transition-state theory on HSE06-D3(BJ)//r²SCAN+rVV10 predicts that the reaction N-H* + MoCl5 → N-MoCl4* + HCl on amorphous Si3N4 with 4.3 NH2 and 4.3 NH per nm² (1.16 nm² cell, gas at 10 Pa) (remark: r2SCAN+rVV10 missed its lab check on sticking probabilities; includes a surface proton's move; its edge-sharing tetrahedra may be unusually reactive; one patch of a glass that a learned potential made; the slab has a lower form) has an Arrhenius activation energy for reaction from the adsorbed state (250 °C) of 1.51 eV and a log10 of the first-order rate constant for reaction of the adsorbed species, in s⁻¹, at 250 °C of -2.2.
transition-state theory on HSE06-D3(BJ)//r²SCAN+rVV10 predicts that the reaction C3H9Si* + H2 → C3H10Si + H* at a full inhibitor layer of (diethylamino)trimethylsilane (bound by SiMe3(NEt2) + H* → SiC3H9* + C4H11N; 2.8 per nm²) on OH-terminated amorphous SiO2 (4.1 OH nm⁻²) (1.45 nm² surface unit cell, gas-phase pressure of 10 Pa) (remark: r2SCAN+rVV10 missed its lab check on layers' densities and losses; one patch of a glass that a learned potential made; the slab has a lower form) has an Arrhenius activation energy for reaction from the adsorbed state (250 °C) of 2.46 eV, a log10 of the first-order rate constant for reaction of the adsorbed species, in s⁻¹, at 250 °C of -14.7, a log10(k_−1/s⁻¹) for the reverse step at 250 °C of -3.8, a common logarithm of k_des in s⁻¹ for the volatile product at 250 °C of 12.7 and a decadic logarithm of the reaction probability per incident molecule at 250 °C of -26.3.
transition-state theory on rev-vdW-DF2//r²SCAN+rVV10 predicts that the reaction Hf(OiPr)4 → C12H27HfO4* + H* (by C-H scission; Hf(OiPr)4 = tetraisopropoxohafnium) at a full inhibitor layer of aniline (bound by aniline → C6H6N* + ½ H2; 1.9 per nm²) on clean Ru(0001) surface (1.57 nm² surface unit cell, gas-phase pressure of 10 Pa) (remark: not checked against measurements; an unconfirmed saddle; with estimated vibrations) has an Arrhenius activation energy for reaction from the adsorbed state (250 °C) of 0.94 eV, a log10 of the first-order rate constant for reaction of the adsorbed species, in s⁻¹, at 250 °C of 4.1, a log10(k_−1/s⁻¹) for the reverse step at 250 °C of 8.6 and a decadic logarithm of the reaction probability per incident molecule at 250 °C of -1.0.
transition-state theory on HSE06-D3(BJ)//r²SCAN+rVV10 gives the reaction [C5H7O2]* + Mo(PhEt)2 → [C5H7O2]Mo(PhEt)* + PhEt (Mo(PhEt)2 = bis(ethylbenzene)molybdenum) at a full inhibitor layer of acetylacetone (enol) (bound by Hacac + OH* → C5H7O2* + H2O; 3.6 per nm²), less one molecule per cell, on amorphous Al2O3 with 7.2 OH per nm² (1.11 nm² cell, gas at 10 Pa) (remark: not checked against measurements; a lower path may exist; crowded by its periodic images; from a constrained structure, not a true saddle; one patch of a glass that a learned potential made; the slab has a lower form; with estimated vibrations) an Arrhenius activation energy for reaction from the adsorbed state (250 °C) of 3.28 eV and a log10 of the first-order rate constant for reaction of the adsorbed species, in s⁻¹, at 250 °C of -19.4.
transition-state theory on optB88-vdW//r²SCAN+rVV10 gives the reaction [C4H11O3Si]H* + HfCl4 → [C4H11O3Si]HfCl3* + HCl at a full inhibitor layer of butyltrihydroxysilane (bound by Si(nBu)(OH)3 → SiC4H11O3* + ½ H2; 5.4 per nm²) on clean W(110) surface (1.48 nm² surface unit cell, gas-phase pressure of 10 Pa) (remark: not checked against measurements; from a constrained structure, not a true saddle; with estimated vibrations) an Arrhenius activation energy for reaction from the adsorbed state (250 °C) of 1.74 eV, a log10 of the first-order rate constant for reaction of the adsorbed species, in s⁻¹, at 250 °C of -5.5 and a decadic logarithm of the reaction probability per incident molecule at 250 °C of -17.9.